When orthorhombic GdCeS3 (space group Pnma) is calculated with DFT-r2SCAN, the net magnetic moment μ is 0.20 μB per atom.